Simulation summary

When Si0.6Dy0.4O1.54N0.17 on top of GaN is calculated with r²SCAN with hybrid band edges (remark: a learned potential made the glass; 4f levels left out), the hole barrier is 0.608 eV.

When a trigonal SiTe2 (01-11)/tetragonal CaHBr (001) stack is calculated with r²SCAN+rVV10, the shortest distance across is 3.62 Å and the interface dipole is -0.10 eV.

When a cubic BaMoO3 (100)/monoclinic Co2Al9 (001) stack is calculated with r²SCAN+rVV10, the work of separation is 2.53 J/m², the shortest distance across is 1.86 Å and the contact potential is -1.38 eV.

When the interface of AlAsP (P fraction 0.125) with Al0.375Ga0.625As0.8125P0.1875 (substrate: GaAs(001)) is calculated with HSE06+SOC, the electron barrier from the first layer into the second is 0.264 eV, the hole barrier from the first layer into the second is -0.354 eV, the theoretical first layer's gap is 1.974 eV and the theoretical second layer's gap is 1.884 eV.

When a cubic TaIr3 (100)/cubic Cu3TaS4 (100) stack is calculated with r²SCAN+rVV10, the shortest distance across is 2.37 Å.

When Ti5Si3 on a Si (110) substrate, with interfacial Bi is calculated with r²SCAN, the interface energy is 0.98 J/m².

When the In0.5Al0.5P/In0.5Ga0.5P(001) heterojunction with an interfacial Cu interstitial (1.55×10¹⁴ cm⁻²) is calculated with r²SCAN, the energy relative to the main interface site (as an interstitial, in the interior of In0.5Ga0.5P) is 0.13 eV, the energy relative to the main interface site (as an interstitial, in the interface) is 0.00 eV and the energy relative to the main interface site (as an interstitial, in the interior of In0.5Al0.5P) is -0.01 eV.

We ran r²SCAN+rVV10 on baddeleyite-type ZrO2 (111) with a Ni (111) overlayer and found that its spacing is 1.57 Å.